Compound	Symmetry	Theory	Remark	ΔE_mix vs. R3m Ba₂IrAl and R3m Ba₂IrGa [meV/atom]
Ba4Ir2AlGa	Pm	r2SCAN+SOC	doubtful: it includes the strain energy of another functional's geometry	-1.033